In experiments on Mo2C (phase not stated), the resistivity is 71 μΩ cm. Calculations on trigonal molybdenum hemicarbide (P-31m, #162) with DFT (PBEsol) yield a ρ(300 K) of 40.8 micro-ohm cm.

Calculations on MgPtH (P4/mmm) with r2SCAN meta-GGA yield a ρ(300 K) of 6.1 micro-ohm cm.

With r2SCAN meta-GGA, we obtain for BaIr2P2 (I4/mmm) a ρ(300 K) of 37.3 micro-ohm cm.

Calculations on orthorhombic LaPdCd$_2$ (Cmcm, #63) with DFT (PBEsol) yield a ρ(300 K) of 28.8 micro-ohm cm.

Calculations on tetragonal LaZn$_2$Al$_2$ (I4/mmm, #139) with r2SCAN meta-GGA yield a ρ(300 K) of 13.9 micro-ohm cm.

With DFT (PBEsol), we obtain for rhombohedral CaMgN (R-3m, #166) a ρ(300 K) of 26.2 micro-ohm cm.

With DFT (PBEsol), we obtain for Ti2GaN (P63/mmc) a ρ(300 K) of 20.5 micro-ohm cm.

With r2SCAN meta-GGA, we obtain for trigonal NaTi$_2$CO$_2$ (P-3m1, #164) a ρ(300 K) of 28.5 micro-ohm cm.